| Crystal | Space group | System | Functional | Remark | Result | experiment |
|---|---|---|---|---|---|---|
| orthorhombic aluminium vanadate | No. 63 | - | PET-OMAD-S (machine-learned potential) | - | VRH shear modulus G 86.82 GPa; E$_{VRH}$ 206.3 GPa; highest Γ-point phonon frequency of the simulation cell 970.6 cm^-1; Poisson's ratio (Voigt–Reuss–Hill average) 0.188; polycrystalline longitudinal sound velocity 7.878 km s⁻¹; speed of sound (shear waves, polycrystal) 4.881 km s⁻¹ | - |
| BeCN2 | I-4m2 | -2% uniaxial strain along [001] | PET-OMat-S (machine-learned potential) | - | mean atomic volume 9.6 A^3/atom | - |
| orthorhombic In$_{2}$Al$_{2}$NP$_{3}$ | No. 38 | under biaxial strain of -4.5% in the (001) plane | PBEsol+D3(BJ) | - | mean atomic volume 18.9 A^3/atom | - |
| YPd5Ge | P4/mmm | - | PET-OMAD-S (machine-learned potential) | - | heat of formation -0.74 eV atom⁻¹ | - |
| Ta2Pb | I4/mmm | - | LDA+SOC | - | N(E) within ~0.2 eV of E$_{F}$ 0.442 states/eV per atom; average electron speed at the Fermi level 4.517 10⁵ m/s | - |
| tetragonal hafnium germanate | No. 88 | +2.4% biaxial (001) strain at constant perpendicular cell length | r2SCAN | - | strain energy E$_{s}$ 22.01 meV atom⁻¹; mean in-plane stress (negative in compression) 13.48 GPa | - |
| trigonal LiCdBiF$_{6}$ | No. 143 | - | SevenNet-0 (machine-learned potential) | - | VRH shear modulus G 25.57 GPa; E$_{VRH}$ 67.74 GPa; C$_{11}$ 88.24 GPa; C$_{12}$ 45.22 GPa; C$_{13}$ 52.49 GPa; C$_{33}$ 106.6 GPa | - |
| Ga4NPAs2 | I-4 | - | r2SCAN | - | crystallographic density D$_{x}$ 5.267 g/cm^3; mean NN distance 2.157 Å; lattice parameter a 5.334 Å; lattice constant c 10.50 Å; d$_{avg}$ (Ga site to first-shell neighbours) 2.004 Å | - |
| tetragonal Rh$_{2}$MnAl | No. 123 | - | r2SCAN | - | N(E) within ~0.2 eV of E$_{F}$ 0.475 states/eV per atom; average electron speed at the Fermi level 3.890 10⁵ m/s; spin polarization P close to the Fermi level 43.79 %; highest spin magnetic moment among all atomic sites 3.869 μ_B | - |
| monoclinic La$_{3}$Y$_{3}$InGa$_{2}$Ge$_{3}$ | No. 5 | under biaxial strain of -3% in the (001) plane | HISS | - | N(E) within ~0.4 eV of E$_{F}$ 0.519 states/eV per atom; strain energy E$_{s}$ 24.96 meV atom⁻¹; mean in-plane stress (negative in compression) -5.410 GPa | - |
| HfCuSn | P63mc | +2% uniaxial strain along [1-100] | MACE-MPA-0 (machine-learned potential) | - | lowest ω$_{opt}$(Γ) (< 0 if imaginary) 94.20 cm^-1 | - |
| monoclinic PtAl$_{7}$ | No. 10 | - | HSE06 | - | mean atomic volume 15.6 A^3/atom | - |
| orthorhombic V$_{2}$Al$_{5}$Zn | No. 65 | - | BLYP | doubtful: it includes the strain energy of another functional's geometry | mixing enthalpy with respect to I4/mmm VAl$_{3}$ and I4/mmm VZn$_{3}$ -12.16 meV atom⁻¹ | - |
| tetragonal CaRuO$_{4}$ | No. 88 | under biaxial strain of +1% in the (001) plane | PBEsol+DMFT | - | largest screened d-shell local moment in the paramagnetic phase 1.248 μ_B; largest unscreened (instantaneous) d-shell local moment 1.936 μ_B | - |
| monoclinic VW$_{2}$ | No. 12 | - | PBEsol | - | incompressibility 282 GPa | - |
| epsilon-tantalum mononitride | No. 189 | - | HSE06 | - | calculated energy gap 0.00 eV | band gap 0 eV (ε, hexagonal, a metal, no gap) |
| 2H-vanadium ditelluride | No. 194 | - | LDA | doubtful: it includes the strain energy of another functional's geometry | heat of formation -0.24 eV atom⁻¹ | - |
| trigonal Al$_{4}$PAs$_{3}$ | No. 156 | - | PBEsol | - | heat of formation -0.46 eV atom⁻¹ | - |
| Cd3Hg2Se5 | R3m | - | vdW-DF3-opt2 | without LO-TO splitting | top zone-centre optical mode 184 cm^-1 | - |
| tetragonal ZrPdIn$_{2}$ | No. 123 | - | vdW-DF3-opt1 | - | N(E) within ~0.2 eV of E$_{F}$ 0.416 states/eV per atom; average electron speed at the Fermi level 6.068 10⁵ m/s | - |
| cubic BaSrNb$_{2}$O$_{6}$ | No. 225 | at p = 7.5 GPa | TM | - | mean atomic volume 13.0 A^3/atom | - |
| anti-NiAs-type niobium mononitride | - | - | RPA@r²SCAN | - | heat of formation -1.22 eV atom⁻¹ | NbN (phase not stated): formation enthalpy -1.22 eV/atom (298 K) |
| rhombohedral Ba$_{3}$Zn$_{3}$SbAs$_{2}$H$_{3}$ | No. 146 | - | HSEsol | - | incompressibility 52 GPa | - |
| aluminum nitride | - | strained +4.5% in shear between [1$\bar{1}$00] and [11$\bar{2}$0] | HSE06 | - | calculated smallest valence-to-conduction band gap at the same k-point 5.604 eV | unstrained AlN (adamantine, P63mc): band gap 6.2 eV (300 K) |